Within HISS+SOC, an Ag2CdSiSeTe3(0 1 0) slab [Cm, no. 8] (8.8 Å film) is found to have a theoretical electronic band gap of 1.83 eV. A W atom occupying a Ti lattice site in TiRh2Sn [I4/mmm, no. 139] (1 in 8) was studied in PBEsol, where its density of states within about 0.4 eV of the Fermi energy equals 0.618 states/eV per atom. Within HSE06, a Ti atom occupying a W lattice site in Ba2WO5 [Pnma, no. 62] (1 in 4) is found to have a theoretical HOMO-LUMO gap of 2.115 eV, a net spin magnetisation per cell of 2 μB and a highest spin magnetic moment among all atomic sites of 0.640 μB. Within r²SCAN+SOC, a Pt4Cu5(0 0 1) slab [I4/mmm, no. 139] (7.6 Å film) (remark: doubtful: it includes the strain energy of another functional's geometry) is found to have an E_surf of 1.98 J/m2. Pd8Sn [I4/mmm, no. 139] was studied in SevenNet-l3i5 (machine-learned potential), where its C44 equals 61.64 GPa, its Poisson's ratio (Voigt–Reuss–Hill average) equals 0.376, its polycrystalline P-wave velocity equals 4.374 km s⁻¹, its v_t (polycrystal) equals 1.948 km s⁻¹ and its Debye characteristic temperature from elastic data equals 259.5 K. Within LDA, neutral antisite Ga on the Al sublattice in Ti3Ir2CuGaAl2 [Amm2, no. 38] (27-atom cell, from the pure elements) (remark: doubtful: it includes the strain energy of another functional's geometry) is found to have an E_f of 0.12 eV. Within PBEsol, VNiGa [I4mm, no. 107] is found to have a C13 of 164.7 GPa, a C33 of 239.6 GPa, a C44 of 134.8 GPa, a Poisson's ratio (Voigt–Reuss–Hill average) of 0.312, a polycrystalline P-wave velocity of 6.040 km s⁻¹ and a v_t (polycrystal) of 3.158 km s⁻¹. Within PBEsol, WCr4 [I4/m, no. 87] is found to have a density of states within about 0.4 eV of the Fermi energy of 0.769 states/eV per atom.